[r2SCAN] Y2Ga2Al [Immm]: μ_Y = 0.10 μ_B
[r2SCAN] Sr2Zn3InGe4 [#115]: zinc 3d occupation number per atom = 10, barycentre of the filled part of the Zn 3d band referenced to the Fermi energy = -7.83 eV, indium 5s occupation number per atom = 1.1, barycentre of the filled part of the In 5s band referenced to the Fermi energy = -6.67 eV, indium 5p occupation number per atom = 2.2, barycentre of the filled part of the In 5p band referenced to the Fermi energy = -4.76 eV
[r²SCAN shifted to the HSE06 gap] K2(H6TeO6)(SeO4) (potassium selenate tellurate) [#15]: index of refraction for b-polarized light (589 nm) = 1.59, 589 nm index of refraction with vibration direction nearly normal to (001) = 1.60, real part of the refractive index at 589 nm with the electric field 5° off the a axis = 1.61
[r²SCAN+U+rVV10] CrF3 (chromium(III) fluoride) [#148]: n-type DOS effective mass = 11 m0, N_c at 300 K = 9.2e+20 cm^-3, ΔE to next CB (same spin) = 0.07 eV, energy offset to the CBM of the other spin channel = 0.85 eV, hole effective mass m_h* = 22 m0, density of states effective mass of holes = 25 m0
[r²SCAN+rVV10] C6H8N2OS [#14]: E_f = -0.16 eV/atom
[r2SCAN] Hf3RhC [#63]: ρλ product along the least favorable axis = 25.5 ×10⁻¹⁶ Ω m²
[r²SCAN+rVV10] C12H9Cl2N5OZn2 [#15]: volume = 11.4 Å3/atom
[r2SCAN] V6Ni7 [R-3m]: average V Bader charge = 0.78 e, average Ni Bader charge = -0.67 e